bcc molybdenum, (001) surface plane, 11.0 Å thick film
functional: RPBE
work function φ: 3.8 eV
observed: work function 4.5 eV (single crystal, (001) face, thermionic emission)